DFT results

1. monoclinic SrRuO5 (P21/c): r²SCAN energy of formation -1.52 eV per atom